First-principles data

Sn₄Pt₆Pd₂Sc₃(11-20) surface (R-3m, #166) by r2SCAN meta-GGA → surface energy 0.93 J m-2
Hf3SnO8 (P2), (11-1) surface by r2SCAN meta-GGA → surface energy 1.53 J m-2
AgCaAsO₄(111) surface (Cmcm, #63) by r2SCAN meta-GGA → surface energy 0.71 J m-2
Pd₇Sc(001) surface (Cmmm, #65) by r2SCAN meta-GGA → surface energy 1.62 J m-2
ScCu₂YS₄(10-2) surface (Pm, #6) by r2SCAN meta-GGA (remark: may be polar) → surface energy 0.57 J m-2
Sr₁₁As₆O₂(100) surface (P-4m2, #115) by r2SCAN meta-GGA (remark: may be polar) → surface energy 0.75 J m-2
MnKTe₂(114) surface (I-4m2, #119) by r2SCAN meta-GGA → surface energy 0.13 J m-2
GaIr₂(112) surface (P2/m, #10) by r2SCAN meta-GGA → surface energy 1.82 J m-2
AlTi₃Si₅(010) surface (Cmcm, #63) by r2SCAN meta-GGA → surface energy 1.72 J m-2
PtNi₄B₂S(112) surface (I4/mcm, #140), treated as non-magnetic by r2SCAN meta-GGA → surface energy 0.32 J m-2
MnCu₂GeSe₄(010) surface (Pmn2₁, #31) by r2SCAN meta-GGA → surface energy 0.21 J m-2
ordered Cd₀.₅Zn₀.₅P₂(112) surface (P4₁, #76) by r2SCAN meta-GGA (remark: may be polar) → surface energy 0.75 J m-2
CsCl-type RhIn (Pm-3m), (221) surface by DFT (PBEsol) → surface energy 1.51 J m-2
Ni₃CoMg₂(10-10) surface (P6₃/mmc, #194) by r2SCAN meta-GGA → surface energy 1.62 J m-2
CuYSe₂(101) surface (Pnma, #62) by r2SCAN meta-GGA → surface energy 0.41 J m-2
Sc5Ge2N4 (P4mm), (001) surface by r2SCAN meta-GGA → surface energy 0.24 J m-2
InAgGeSe₂S₂(100) surface (C2, #5) by r2SCAN meta-GGA → surface energy 0.39 J m-2
Ge2MoO6 (C2/c), (110) surface by r²SCAN+U → surface energy 0.69 J m-2
RaN₂O₆(101) surface (Pnma, #62) by r²SCAN+rVV10 → surface energy 0.27 J m-2
Ca2Si3O8 (P21/c), (102) surface by r2SCAN meta-GGA → surface energy 0.80 J m-2
NbRbTe₂(10-12) surface (P6₃/mmc, #194) by r²SCAN+rVV10 → surface energy 0.45 J m-2
TeClF₅(111) surface (P1, #1) by r²SCAN+rVV10 → surface energy 0.11 J m-2
BaHg6In14Se14 (P-6), (0001) surface by r²SCAN+rVV10 → surface energy 0.21 J m-2
Nd₅NSe₄(211) surface (P2₁/m, #11) by r2SCAN meta-GGA → surface energy 0.58 J m-2